EAM (force field) predicts that hexagonal Ti2 Zr1 (space group #191) (+1.5% equibiaxial strain in (0001), other strain components zero) has an E_strained − E_unstrained of 6.924 meV/atom and an avg. in-plane stress (+ = tension) of 3.654 GPa.
PET-MAD-S 1.6 (machine-learned potential) predicts that monoclinic Mn1 P2 Ru1 (space group #11) (-1.5% (100) biaxial strain) has an E_strained − E_unstrained of 6.707 meV/atom and an avg. in-plane stress (+ = tension) of -5.891 GPa.
DFT (PBE) gives monoclinic C8 Ta3 Ti4 V1 (space group #12) (ε_[001] = -1.2%, uniaxial) an E_strained − E_unstrained of 2.410 meV/atom and a uniaxial stress σ (positive in tension) of -5.845 GPa.
PET-OMAD-S (machine-learned potential) predicts that monoclinic O4 Si1 Sn1 (space group #7) (+3% (001) biaxial strain) has an E_strained − E_unstrained of 2.701 meV/atom and an avg. in-plane stress (+ = tension) of 0.876 GPa.
DFT-LDA predicts that rhombohedral Ge1 Sb2 Se4 (space group #166) (strained +1.12% in shear between [11-20] and [0001]) has an E_strained − E_unstrained of 0.409 meV/atom and a shearing stress (τ) of 0.494 GPa.
CHGNet 0.3.0 (machine-learned potential) gives BaAl2B2O7 (space group R32) (+3% biaxial strain in the (0001) plane, other dimensions held) an E_strained − E_unstrained of 14.95 meV/atom and an avg. in-plane stress (+ = tension) of 4.740 GPa.
r2SCAN meta-GGA gives B1 AlN (-4.5% equibiaxial strain in (110), other strain components zero) an E_strained − E_unstrained of 87.29 meV/atom and an avg. in-plane stress (+ = tension) of -40.81 GPa.
WC predicts that a sheet of GeTe (-1% biaxial strain in its plane) has an E_strained − E_unstrained of 1.975 meV/atom and a mean in-plane 2D stress (positive = tensile) of -0.747 N/m.
DFT (PBE) gives orthorhombic Ba2 O9 Sr1 Ti3 (space group #65) (ε_[001] = -1.5%, uniaxial) an E_strained − E_unstrained of 2.357 meV/atom and a uniaxial stress σ (positive in tension) of -3.844 GPa.
DFT (PBE) predicts that tetragonal Au1 Ni3 Pt1 Zn3 (space group #115) (+0.8% (100) biaxial strain) has an E_strained − E_unstrained of 0.784 meV/atom and an avg. in-plane stress (+ = tension) of 1.181 GPa.
PET-OMat-S (machine-learned potential) gives a sheet of WMoSeS2Te (-0.8% uniaxial strain along a shortest lattice vector) an E_strained − E_unstrained of 0.647 meV/atom and a 2D uniaxial stress σ (positive in tension) of -0.833 N/m.
PBE+D3(BJ) gives orthorhombic Mg1 O2 Zn1 (space group #31) (-0.5% (001) biaxial strain) an E_strained − E_unstrained of 0.185 meV/atom and an avg. in-plane stress (+ = tension) of -0.494 GPa.